Simulation summary

Q: What does r²SCAN+rVV10 give for a suspended 6-cation-layer-thick TiO₂ membrane cut parallel to the (001) plane of anatase (I41/amd) (under +2% biaxial strain, clean surfaces) (remark: not checked against measurements)?
A: The tension-positive in-plane stress of the strain-matched bulk in the direction of the 3.85 Å cell edge is 6.21 GPa, the in-plane stress σ orthogonal to the 3.85 Å cell vector (bulk reference at the same strain, + tensile, − compressive) is 6.24 GPa, the magnitude of the in-plane shear stress along the 3.85 Å cell edge in the bulk crystal at the same strain is 0.03 GPa, the surface stress σ_s parallel to the 3.85 Å side of the cell (+ tensile, − compressive) is -1.38 N/m, the surface stress f_⊥ (perpendicular to the 3.85 Å cell edge, positive for tension) is 5.15 N/m and the abs. shear surface stress (along the 3.85 Å cell axis) is 0.01 N/m.

Task: estimate the ωB97M-V//r²SCAN+rVV10 result for the reaction Zr* + 4 F* + CH3OH(g) → Zr vacancy + ZrF3(OCH3)(g) + HF(g) at a top Zr atom (originally bonded to already come out onto the surface, 6.4 Å from its site, and has 6 F) on surface-fluorinated monoclinic ZrO₂(-111) (F coverage: 18.0 atoms/nm²) (for a reconstructed variant of the surface, lateral cell area 1.33 nm²) (remark: r2SCAN+rVV10 missed its lab check on which materials etch; the surface has many rebuilt forms, and lower ones may exist; the surface is metastable, as it has a lower form).
Answer: overall reaction energy, normalized per atom removed 2.89 eV

Q: What does rev-vdW-DF2 give for the band of the antisymmetric Mo-Cl stretch of Cl bonded to Mo (the lower in wavenumber of 2 such; one mode per cell) at the reacting site before the step O-MoCl4* + H2O + H2O → O-MoCl3(OH)* + HCl + H2O (earlier: MoCl5 binds at O-H and loses Cl as HCl) on alpha-cristobalite SiO₂ (101) surface carrying 4.9 × 10¹⁴ single silanols/cm² (A_cell = 1.6 nm²) (remark: not checked against measurements; less sure, as it couples to atoms that were held)?
A: The surface-normal component of the infrared intensity per cell is 5.8 km/mol.

Task: estimate the a collision-limit estimate on CCSD(T)//PBE0-D3(BJ) result for the gas-phase reaction TeHF → TeH + F (remark: not checked against measurements; spin-orbit coupling is treated only roughly).
Answer: upper limit of log10 k∞ (k∞ in s⁻¹) at 200 °C -20.2, upper limit of log10 k∞ (k∞ in s⁻¹) at 300 °C -13.9 and upper limit of log10 k∞ (k∞ in s⁻¹) at 400 °C -9.5

Q: What does transition-state theory on optB88-vdW//r²SCAN+rVV10 give for the reaction Hf(NMe2)4 → Hf(NMe2)3* + NMe2* (Hf(NMe2)4 = tetrakis(dimethylamido)hafnium) at a full inhibitor layer of bis(dimethylamino)dimethylsilane (bound by SiMe2(NMe2)2 → SiC6H17N2* + ½ H2; 0.7 per nm²) on clean (0001) facet of Co (1.47 nm² surface unit cell, gas-phase pressure of 10 Pa) (remark: not checked against measurements; an unconfirmed saddle; the inhibitors move aside, over an unknown barrier; with estimated vibrations)?
A: The Arrhenius activation energy at 250 °C, relative to the adsorbed state is 0.52 eV, the log k (base 10, k in s⁻¹) for the surface reaction from the adsorbed state at 250 °C is 8.1, the log k_b (base 10, backward reaction, s⁻¹) at 250 °C is 5.4 and the log10 of forward reaction events per site per second at 250 °C, disregarding the reverse reaction is 4.1.

Q: What does PBEsol give for the band of the N-C stretch of CH2 bonded to C and N (mixed with the N-C stretch of CH3 bonded to N; skeletal bend at Hf bonded to five N; one mode per cell) at the reacting site after the step N-H* + Hf(NEtMe)4 → N-Hf(NEtMe)3* + HNEtMe on AlN(10-10), with one NH2 on each top Al and one H on each top N (0.9 nm² cell) (remark: not checked against measurements; the product may have lower forms)?
A: The surface-normal component of the infrared intensity per cell is 7.1 km/mol.

Task: estimate the r²SCAN-D4//ωB97X-D3(BJ) result for the reaction of MoOCl₃ with SiHCl₃ to form MoO(SiCl₃)Cl₂ and HCl in the gas phase (remark: not checked against measurements).
Answer: ΔH‡(298 K) relative to separated reactants on the doublet surface 108.7 kJ/mol

Q: What does transition-state theory on optB88-vdW//r²SCAN+rVV10 give for the reaction MoF6 → MoF5* + F* at a full inhibitor layer of butanethiol (bound by BuSH → C4H9* + S* + ½ H2; 2.7 per nm²) on clean (110) facet of W (1.48 nm² surface unit cell, gas-phase pressure of 10 Pa) (remark: not checked against measurements; a higher saddle may lie on the way; an unconfirmed saddle; its electronic state is in doubt; the inhibitors move aside, over an unknown barrier; the product can fall back, so it assumes a further step that takes 1 s; with estimated vibrations)?
A: The log10 of the net rate per site in s⁻¹ at 250 °C, for this reaction in the absence of competing ones is 2.2, the log10 of the net rate per site in s⁻¹ at 400 °C, for this reaction in the absence of competing ones is 1.7 and the log10 of the net rate per site in s⁻¹ at 550 °C, for this reaction in the absence of competing ones is 0.8.

Task: estimate the r²SCAN+rVV10 result for the reaction O-H* + HfCp(NMe2)3 → O-Hf(C5H5)(NMe2)2* + HNMe2 (HfCp(NMe2)3 = (cyclopentadienyl)tris(dimethylamido)hafnium) at a full inhibitor layer of aniline (bound by aniline + OH* → C6H6N* + H2O; 4.2 per nm²), less one molecule per cell, on amorphous HfO2 with 6.7 OH per nm² (1.19 nm² cell) (remark: a surface atom is drawn up, over an unknown barrier; an unconfirmed saddle; one patch of a glass that a learned potential made).
Answer: r‡(H–N) for the reacting atoms 1.06 Å, r‡(Hf–O) for the reacting atoms 3.18 Å, r‡(O–H) for the reacting atoms 1.59 Å and r‡(Hf–N) for the reacting atoms 2.32 Å

Q: What does ωB97M-V//ωB97X-D3(BJ) give for the electron-attachment-induced cleavage of vapor-phase SiH₂Br₂ into neutral SiH₂Br and the atomic bromine anion (remark: not checked against measurements)?
A: The thermochemical threshold at 0 K is 0.68 eV.

Q: What does r2SCAN give for Pd at the Σ9 (114)[1-10] symmetric tilt grain boundary in bcc Mo (one solute atom per 0.84 nm²) (remark: only its sign was checked against measurements)?
A: The Rice-Wang change in cleavage work per impurity atom (negative when embrittling), impurity left in place on cleavage is -0.79 eV and the change in work of separation per unit area (solute left in its as-cleaved position) is -0.15 J/m2.

Task: estimate the HSE06 on r²SCAN+rVV10 geometries result for P42/nmc tetragonal HfO₂:(Sc,F), Sc on 3.12% of cation sites, F on 1.56% of anion sites (zero external stress, random alloy modelled by one Hf₃₁ScO₆₃F SQS) (remark: the same calculation in r2SCAN+rVV10 missed its lab check).
Answer: total energy difference with respect to the polar Pca2_1 polymorph 78.9 meV per formula unit

Q: What does r²SCAN+rVV10 give for a Cl atom (bonded to Si; accepting 2 H bonds from O) of intact adsorbed SiH2Cl2 on amorphous InGaZnO4 with 6.9 OH per nm² (coverage 0.86 per nm²) (remark: one small patch, and a learned potential made the glass; the surface is metastable, as it has a lower form; at best metastable, as a reacted form is lower)?
A: The r(Cl-Si) is 2.32 Å, the smallest hydrogen–acceptor separation in hydrogen bonds donated to this atom by oxygen is 2.09 Å and the z coordinate relative to the highest non-hydrogen atom of the slab without adsorbate is 1.3 Å.

Q: What does r²SCAN + spin-orbit coupling + Boltzmann transport with a constant mean free path give for MnP-type molybdenum monoarsenide (space group Pnma, no. 62) (r2SCAN-relaxed structure, b < a < c) (remark: the same calculation in r2SCAN missed its lab check)?
A: The ordinary R_H (B ∥ a, B → 0, 295 K) is -4.35 ×10⁻¹⁰ m³/C, the ordinary Hall effect (OHE) coefficient in a weak b-axis magnetic field at 295 K (negative for electrons) is -6.89 ×10⁻¹⁰ m³/C, the weak-field ordinary Hall constant at 295 K for a c-axis field (positive if hole-like) is 2.61 ×10⁻¹⁰ m³/C and the ordinary ⟨R_H⟩ (295 K, B → 0, orientation average) is -2.88 ×10⁻¹⁰ m³/C.

Q: What does r2SCAN give for WNiP (space group P-62m, no. 189) (r2SCAN-relaxed structure)?
A: The product of bulk resistivity and electron mean free path for current along a, with constant mean free path is 15.4 ×10⁻¹⁶ Ω m², the resistivity–mean free path product for transport along c, constant-λ approximation is 16.1 ×10⁻¹⁶ Ω m² and the ρλ product (constant mean free path, from the direction-averaged conductivity) is 15.6 ×10⁻¹⁶ Ω m².

Q: What does B2GP-PLYP-D3(BJ)//ωB97X-D3(BJ) give for gaseous IrO(OH)2⁻ (singlet, anion of: dihydroxooxoiridium) (remark: a ground state's spin is unsure)?
A: The relative electronic energy of the triplet (singlet = 0) is 0.16 eV.